First-principles data

Crystal, Case, Functional, Remark, Result
H-passivated Si(110) with a single H bonded to every outermost Si atom, "reaction Ru(dmbd)(CO)3 → Ru(dmbd)(CO)2* + CO (Ru(dmbd)(CO)3 = tricarbonyl(2,3-dimethylbutadiene)ruthenium), at a gas pressure of 10 Pa, in a 1.25 nm² simulation cell", transition-state theory on HSE06-D3(BJ)//r2SCAN+rVV10, not checked against measurements, log10 of the rate constant of desorption of the gaseous product in s⁻¹ (250 °C) 12.8
amorphous SiO2 surface bearing 4.1 OH groups per nm², "reaction O-H* + Ru(EtCp)2 → O-Ru(EtCp)* + EtCpH (Ru(EtCp)2 = bis(ethylcyclopentadienyl)ruthenium) at a full inhibitor layer of butanoic acid (bound by nPrCOOH + OH* → C4H7O2* + H2O; 3.4 per nm²), less one molecule per cell,, at a gas pressure of 10 Pa, in a 1.45 nm² simulation cell", transition-state theory on ωB97M-V//r2SCAN+rVV10, not checked against measurements; one patch of a glass that a learned potential made; the separated products may be too high; the slab has a lower form; with estimated vibrations, log10 of the rate constant of desorption of the gaseous product in s⁻¹ (250 °C) 10.3
amorphous HfO2 surface bearing 6.7 OH groups per nm², "reaction O-H* + HfCp(OMe)3 → O-Hf(C5H5)(OMe)2* + MeOH (HfCp(OMe)3 = (cyclopentadienyl)trimethoxohafnium) at a full inhibitor layer of butanethiol (bound by BuSH + OH* → C4H9S* + H2O; 3.3 per nm²), less one molecule per cell,, at a gas pressure of 10 Pa, in a 1.19 nm² simulation cell", transition-state theory on r2SCAN+rVV10, not checked against measurements; one patch of a glass that a learned potential made; with estimated vibrations, log10 of the rate constant of desorption of the gaseous product in s⁻¹ (250 °C) 12.3; log10 of the reaction probability per collision (250 °C) -1.1
"Cu2O(100), 5.6 bridging OH per nm², as native-oxide model for Cu, with O-MoO2Br* from MoO2Br2 + O-H* → O-MoO2Br* + HBr", "reaction MoO2Br* + H2 → MoHO2* + HBr, at a gas pressure of 10 Pa, in a 1.43 nm² simulation cell", transition-state theory on r2SCAN+rVV10, not checked against measurements, log10 of the rate constant of desorption of the gaseous product in s⁻¹ (250 °C) 11.6; log10 of the reaction probability per collision (250 °C) -15.4